First-principles data

HSE run on hafnium zirconium oxide (HfZrO4) (space group Pc), H interstitial next to W replacing Hf, polar orthorhombic phase, Hf and Zr in alternate (001) planes, charge -2, spin 1/2, about C1 symmetry, nucleus: W with 1 H at 1.71 Å, 6 O at 2.06 to 2.29 Å and 1 Zr at 2.91 Å, part of the defect and with the most spin finished: net spin on the atom (in its Voronoi cell) = 0.790 electrons, net s spin on the atom (in its PAW sphere) = 0.055 electrons, net p spin on the atom (in its PAW sphere) = 0.002 electrons, net d spin on the atom (in its PAW sphere) = 0.750 electrons
r²SCAN run on Co on the W site at the coincidence interface between tetragonal WSi2(110) and Ti-terminated TiN(111), one solute atom per 0.71 nm², matched at 4:9 surface cells, rotated by 0.2°, TiN strained by 1.2% and 0.4% (remark: this method missed its lab check; an idealized interface, with no sites tried inside the TiN; the conductor would break within itself first) finished: Rice-Wang change in the work of separation per solute atom (negative if embrittling) (solute on the TiN fracture surface) = 2.21 eV, change in the work of separation per area (solute on the TiN fracture surface) = 0.50 J/m²
LAK on r2SCAN geometries run on a-Ga-Zn-O (cation ratio Ga:Zn = 2:1), H atom (neighbours Ga at 1.61 Å (which has 3 O), Ga at 1.95 Å (4 O); nearest O at 2.58 and 2.63 Å) at an O vacancy holding one H (charge +1; as H on metal; the missing O was bonded to 3 Ga; nearest metals Ga at 1.7 Å, Ga at 2.1 Å, Ga at 3.0 Å, Ga at 3.0 Å and Zn at 3.1 Å) (remark: such values missed their lab check, which had only other elements; a learned potential made the glass) finished: quadrupole coupling C_Q of ²H = 0.068 MHz, field-gradient asymmetry η = 0.28
r²SCAN run on zinc-blende GaAs (space group F-43m), As on Ga's site next to Mg on Ga's site, in its lowest form at each charge finished: relaxation volume (charge -1, Fermi level at the valence band top) = 18.0 Å³, relaxation volume (charge -1, Fermi level at the conduction band bottom) = 0.3 Å³, slope of the formation energy with tensile biaxial strain in the (001) plane (charge -1, Fermi level at the valence band top, minimum over orientations) = -96 meV/%, slope of the formation energy with tensile biaxial strain in the (001) plane (charge -1, Fermi level at the valence band top, maximum over orientations) = -88 meV/%, slope of the formation energy with tensile strain under uniaxial stress along [110] (charge -1, Fermi level at the valence band top, minimum over orientations) = -65 meV/%, slope of the formation energy with tensile strain under uniaxial stress along [110] (charge -1, Fermi level at the valence band top, maximum over orientations) = -21 meV/%
r²SCAN run on a-Ga-Zn-O (cation ratio Ga:Zn = 1:5), O atom (bonded to 4 Zn; 3.17 Å from the defect) at an O vacancy (charge 0; the missing O was bonded to 4 Zn; nearest metals Zn at 1.3 Å, Zn at 1.7 Å, Zn at 1.8 Å, Zn at 2.9 Å and Zn at 3.5 Å) (remark: such values missed their lab check; a learned potential made the glass) finished: quadrupole coupling C_Q of ¹⁷O = -3.14 MHz, field-gradient asymmetry η = 0.20
G0W0@ωB97X-D3(BJ)//ωB97X-D3(BJ) run on gaseous ZnH(OtBu), name: (tert-butoxo)hydridozinc (remark: not checked against measurements) finished: binding energy of occupied level 8 (counted from the highest, with levels of like energy grouped) = 14.0 eV, binding energy of occupied level 9 (counted from the highest, with levels of like energy grouped) = 15.3 eV, binding energy of occupied level 10 (counted from the highest, with levels of like energy grouped) = 15.4 eV, binding energy of occupied level 11 (counted from the highest, with levels of like energy grouped) = 15.4 eV, binding energy of occupied level 12 (counted from the highest, with levels of like energy grouped) = 17.2 eV, binding energy of occupied level 13 (counted from the highest, with levels of like energy grouped) = 17.3 eV
RPBE ΔSCF on r2SCAN+rVV10 geometries run on Ir(111)-(2×2) with 0.25 ML of O in fcc sites, C atom (in C14H17Ru; bonded to H, 2 C and Ru; one of 8 alike) of the adsorbed product of the step Ru(EtCp)2 → C14H17Ru* + H* (Ru(EtCp)2 dissociates at a C-H bond of an ethyl's CH3), coverage 0.98 per nm² (remark: not checked against measurements; the product may have lower forms; the hole is probably overscreened in this small cell; a charge-transfer final state, so the main line may lie higher) finished: core-level C 1s binding-energy shift (relative to C bonded to H, 2 C and Ru in gaseous Ru(EtCp)2, the lower in binding energy of 2 such, after adding the adsorbate-free surface's work function) = -0.04 eV
r2SCAN on r2SCAN+rVV10 geometries run on Ta(110) (clean surface), N atom (in C6H18HfN3; bonded to 2 C and Hf) of the adsorbed product of the step Hf(NMe2)4 → Hf(NMe2)3* + NMe2*, coverage 0.81 per nm² (remark: the product may have lower forms; the hole is probably overscreened in this small cell; a charge-transfer final state, so the main line may lie higher) finished: Bader charge of N (with the core hole, counting its charge) = -1.20 e, adsorbate's gain of Bader electrons with the core hole (which overstates the charge transfer) = 0.82
harmonic transition-state theory on rev-vdW-DF2 run on SiHCl3* → SiHCl2* + Cl* step on Si-terminated CoSi2(111) at a 1,4-diisopropyl-1,4-diazabutadiene (iPr-dad) precoverage of 0.7 nm⁻², 1.49 nm² cell, iPr-dad: 1,4-diisopropyl-1,4-diazabutadiene (remark: this method missed its lab check on clean surfaces' barriers) finished: log10 of the forward rate constant in s⁻¹ (200 °C) = 5.0, log10 of the forward rate constant in s⁻¹ (300 °C) = 6.2, log10 of the forward rate constant in s⁻¹ (400 °C) = 7.0, log10 of the backward rate constant in s⁻¹ (300 °C, per site at unit coverages) = -1.9, log10 of the reaction probability per collision from the gas (300 °C, if the layer doesn't block it) = -5.5
binary-encounter-Bethe (BEB) theory on Hartree-Fock orbitals with an ωB97M-V threshold run on gaseous Mo(CO)5(thf), name: pentacarbonyl(tetrahydrofuran)molybdenum (remark: not checked against measurements) finished: electron-impact ionization rate coefficient (Maxwellian electrons, kT = 2 eV) = 1.3e-15 m³/s, electron-impact ionization rate coefficient (Maxwellian electrons, kT = 3 eV) = 7e-15 m³/s, electron-impact ionization rate coefficient (Maxwellian electrons, kT = 5 eV) = 3.6e-14 m³/s, electron-impact ionization rate coefficient (Maxwellian electrons, kT = 10 eV) = 1.8e-13 m³/s
HSE06 ΔSCF on r2SCAN+rVV10 geometries run on hydroxylated wurtzite ZnO(0001), with 5.6 bridging OH per nm², C atom (in C5H14NOSn; bonded to H, 2 C and Sn) of the adsorbed product of the step O-Sn(iPr)(NMe2)2* + H2O → O-Sn(iPr)(NMe2)(OH)* + HNMe2 (earlier: Sn(iPr)(NMe2)3 binds at O-H and loses NMe2 as HNMe2), coverage 0.92 per nm² (remark: its lab check passed, but had no case like this; the slab has an unscreened polarization field; the slab's own field lowers the top's lines by roughly 0.2 eV against the substrate's; the product may have lower forms) finished: core-level C 1s binding energy (from the vacuum level of the adsorbate-free surface, calibrated to one measured line) = 287.77 eV
r2SCAN with half a core hole run on amorphous oxide with a metal composition of In:Ga:Zn = 3:1:1, O atom (neighbours Zn at 1.91 Å (which has 4 O), Zn at 1.97 Å (3 O), In at 2.04 Å (4 O); 2.39 Å from the defect) at an O vacancy (charge 0; the missing O was bonded to 2 In and 2 Zn; nearest metals Zn at 1.6 Å, Zn at 1.8 Å, In at 1.8 Å, In at 2.5 Å and Zn at 3.7 Å), 1 eV broadening, energy scale calibrated to ZnO's measured peak (remark: not checked against measurements; a learned potential made the glass) finished: peak cross-section of the O K-edge absorption (1st of 4 peaks) = 0.69 Mb, peak cross-section of the O K-edge absorption (2nd of 4 peaks) = 0.73 Mb, peak cross-section of the O K-edge absorption (3rd of 4 peaks) = 1.04 Mb, peak cross-section of the O K-edge absorption (4th of 4 peaks) = 0.65 Mb
rev-vdW-DF2 run on dissociation of adsorbed MoI4 into adsorbed MoI3 and I on Cl-covered, Si-terminated tetragonal MoSi2(112) (8.1 Cl nm⁻²), 1.24 nm² cell (remark: this method missed its lab check on clean surfaces' barriers; the layer has a lower arrangement that the search missed; the surface itself rearranges; the layer rearranges into a higher form than its reference, and a lower one may exist; may include a further rebuilding of the surface; no saddle, and the path may rise further) finished: energy of the proposed path's top relative to the gas-phase reactant = 1.24 eV
DD-r2SCAN run on wurtzite GaN (space group P63mc), Ga vacancy next to S replacing N, net spin 3 μB at charge +1 and 2 μB at charge 0, in a metastable form at charge 0 (remark: the spin is unsure) finished: transition level above valence band (+1/0) = 1.46 eV, transition level below conduction band (+1/0) = 2.23 eV
RPBE//rev-vdW-DF2 run on Si2H6 adsorbed on a silicon-terminated Mo3Si(110) slab precovered with 7.4 bromine atoms per nm², 1.35 nm² cell (remark: a rough estimate, and no saddle; the path's top lies elsewhere) finished: energy to press the molecule through the layer, relative to the gas = 2.06 eV
HSE run on beta-Ga2O3 (space group C2/m), Zn replacing Ga next to Ti replacing Ga, charge +1, spin 1/2, on the Ga site with 4 O at a mean 1.84 Å and the Ga site with 6 O at a mean 2.00 Å, about C1 symmetry, nucleus: Ga with 4 O at 1.81 to 1.91 Å, 1.91 Å from the atom with the most spin finished: quadrupole coupling eQVzz/h of ⁶⁹Ga = 31.1 MHz, field-gradient asymmetry η = 0.69, net spin on the atom (in its Voronoi cell) = -0.006 electrons, net s spin on the atom (in its PAW sphere) = -0.004 electrons, net p spin on the atom (in its PAW sphere) = -0.008 electrons, net d spin on the atom (in its PAW sphere) = 0.003 electrons
HSE run on O vacancy with added N near the Al2O3/Ge(001) interface, 0.4 Å into the amorphous Al2O3 from interface 1, the upper (001) face of Ge against Al2O3 (remark: one site in one model; this method missed its lab check) finished: isotropic Ge-73 hyperfine coupling of the atom with the most spin (charge state 0) = -6.9 MHz
PBE0-D3(BJ)//ωB97X-D3(BJ) run on vapor-phase ligand redistribution HfI4 + Al(N(CH3)2)3 → Hf(N(CH3)2)I3 + Al(N(CH3)2)2I (remark: not checked against measurements) finished: reaction enthalpy at 298 K = -29.7 kJ/mol
ωB97M-V/SMD//B3LYP-D4 run on acid-assisted hydrolytic rupture of the Si–Cl bond in Si(SiH3)3–Cl (a cluster mimicking halogen-etched silicon) by the H3O⁺ ion in aqueous media, 1 further explicit water, etchant at 1 mol/L, direct path with no adduct (remark: this method missed its lab check; a structure keeps a stray imaginary mode; with so few waters the separated reactants lie too high, so the etchant seems too reactive) finished: electronic energy of the product complex relative to the separated reactants = 33.2 kJ/mol
PBEsol ΔSCF on r2SCAN+rVV10 geometries run on bare Ge(100), with buckled dimers (p(2×2)), Co atom (bonded to 7 C, and to Ge of the surface) of intact adsorbed CoCp(CO)2, coverage 0.78 per nm² (remark: not checked against measurements; less sure, as electrons probably drifted into a level that the hole pulls down; less sure for a transition metal in a compound) finished: core-level Co 2p3/2 binding-energy shift (relative to Co bonded to 7 C in gaseous CoCp(CO)2) = -0.51 eV
r²SCAN run on amorphous oxide with a metal composition of In:Ga:Zn = 5:1:6, O atom (bonded to 4 Zn; 3.08 Å from the defect) at interstitial H (charge -1; as a hydroxyl; nearest metals Zn at 2.3 Å, Zn at 2.4 Å, Zn at 2.5 Å, In at 2.9 Å and Zn at 2.9 Å) (remark: not checked against measurements; a learned potential made the glass; it may ionize in a larger cell; metals trap two of the electrons, and in HSE06 such forms are almost never as stable as charge +1; includes a lasting rearrangement of the glass; without the cell's charged background, about 0.2 eV higher per unit of positive charge; with the core hole its sign may differ) finished: initial-state O 1s binding-energy shift (relative to its element's mean in the defect-free film) = 0.13 eV, initial-state O 1s binding-energy shift (relative to the same atom without the defect) = -0.52 eV
HSE run on monoclinic HfO2 (space group P21/c), S on O's site next to W on Hf's site, charge 0, spin 1, on the O site with 3 Hf at a mean 2.08 Å, about C1 symmetry, nucleus: Hf with 7 O at 2.04 to 2.26 Å, 3.35 Å from the atom with the most spin (remark: hardly checked against measurements for such a metal; the isotropic part lacks core polarization) finished: principal ¹⁷⁷Hf hyperfine value (smallest in size) = 5.17 MHz, principal ¹⁷⁷Hf hyperfine value (middle in size) = 5.57 MHz, principal ¹⁷⁷Hf hyperfine value (largest in size) = 6.08 MHz
r²SCAN run on amorphous In-Ga-Zn oxide (In:Ga:Zn = 3:2:1), O atom (bonded to 2 In, 1 Ga and 1 Zn; 3.89 Å from the defect) at an O vacancy (charge +2; the missing O was bonded to 2 In, 1 Ga and 1 Zn; nearest metals Ga at 2.0 Å, In at 2.1 Å, Zn at 2.2 Å, In at 2.2 Å and In at 3.4 Å) (remark: such values missed their lab check; a learned potential made the glass) finished: quadrupole coupling C_Q of ¹⁷O = -3.15 MHz, field-gradient asymmetry η = 0.60
optB88-vdW//rev-vdW-DF2 run on CH3OH* decomposition to CH2OH* and H* on the (111) face of rhodium carrying 1.3 acetylacetonate groups per square nanometer, 1.57 nm² cell, acac: acetylacetonate (remark: the same calculation in rev-vdW-DF2 missed its lab check on clean surfaces' barriers) finished: activation barrier from the adsorbed reactant = 0.76 eV, reverse activation barrier from the separately adsorbed products = 0.64 eV
ωB97M-V//ωB97X-D3(BJ) run on vapor-phase ligand metathesis of Al(C2H5)2Cl with Zn(C2H5)2 giving Al(C2H5)3 and Zn(C2H5)Cl (remark: not checked against measurements) finished: reaction enthalpy at 298 K = 12.5 kJ/mol, Gibbs energy of reaction at 100 °C and 1 bar = 15.2 kJ/mol, Gibbs energy of reaction at 200 °C and 1 bar = 16.0 kJ/mol, Gibbs energy of reaction at 300 °C and 1 bar = 16.9 kJ/mol, Gibbs energy of reaction at 400 °C and 1 bar = 17.7 kJ/mol
r²SCAN run on titanium germanide (TiGe2) (space group Fddd), 1/2[01-1](011) slip, between atomic planes 2.18 Å apart, axes b < a < c (remark: not checked against measurements) finished: unstable stacking fault energy (also relaxed sideways) = 1279 mJ/m², fraction of the slip at the energy's maximum (also relaxed sideways) = 0.31
r²SCAN run on polar Pca2₁ phase of HfO2 with 6.25 cat.% Si and 6.25 cat.% Sn, stress-free, one quasi-random Hf28Si2Sn2O64 cell, uniform polarization reversal through the tetragonal structure (remark: not checked against measurements; the polar phase is strongly distorted; the tetragonal structure is distorted) finished: switching barrier = 19.4 meV per formula unit, energy of the reversed state relative to the start, with the dopants left in place = 17.2 meV per formula unit, spontaneous polarization (half the charge switched along c) = 27.1 μC/cm²
r2SCAN molecular dynamics run on aluminum arsenide (AlAs) (space group F-43m), primary Al recoil, bonded to 4 As, 144-atom cell at 0 K, kicked along [0.27 -0.77 1], 48° from pointing at a bonded neighbour, on a line that passes 1.0 Å from the Al atom 3.9 Å ahead, one trajectory after a recoil of 10.9 eV finished: potential energy over the perfect crystal's (at 35.69 fs) = 5.48 eV, potential energy over the perfect crystal's (at 55.44 fs) = 7.36 eV, potential energy over the perfect crystal's (at 83.64 fs) = 8.30 eV, potential energy over the perfect crystal's (at 122.59 fs) = 8.86 eV, potential energy over the perfect crystal's (at 181.03 fs) = 7.68 eV, potential energy over the perfect crystal's (at 273.56 fs) = 7.72 eV
PW6B95-D3(BJ)//ωB97X-D3(BJ) run on reactant complex of the gas-phase ligand exchange TiHCpCl2 + BH3 → TiH2CpCl + BH2Cl, singlet (remark: not checked against measurements) finished: enthalpy at 298 K relative to the separated reactants = -170.3 kJ/mol
DD-PBE0 on HSE06 geometries run on diamond cubic Si (space group Fd-3m), Ge on Si's site next to interstitial Cu, charge 0, spin 1/2, about C2v symmetry, nucleus: Si with 4 Si at 2.35 to 2.39 Å and 1 Cu at 2.42 Å, 2.42 Å from the atom with the most spin, mean of 2 alike (remark: probably depends on the cell's size) finished: net spin on the atom (in its Voronoi cell) = 0.018 electrons
harmonic transition-state theory on optB88-vdW//rev-vdW-DF2 run on the reaction CCHCC* → CCCC* + H* on Al/Ru-terminated RuAl(110) (remark: the same calculation in rev-vdW-DF2 missed its lab check on barriers) finished: log10 of the forward rate constant in s⁻¹ (200 °C) = 2.0, log10 of the forward rate constant in s⁻¹ (300 °C) = 3.9, log10 of the forward rate constant in s⁻¹ (400 °C) = 5.3, log10 of the backward rate constant in s⁻¹ (300 °C, per site at unit coverages) = 5.0
LAK on r2SCAN geometries run on a-Ga-Zn-O (cation ratio Ga:Zn = 1:1), Zn atom (bonded to 4 O; 2.86 Å from the defect) at interstitial H (charge +1; as a hydroxyl; nearest metals Zn at 2.2 Å, Zn at 2.5 Å, Ga at 2.7 Å, Zn at 2.7 Å and Ga at 2.8 Å) (remark: such values missed their lab check; a learned potential made the glass; includes a lasting rearrangement of the glass) finished: quadrupole coupling C_Q of ⁶⁷Zn = 18.7 MHz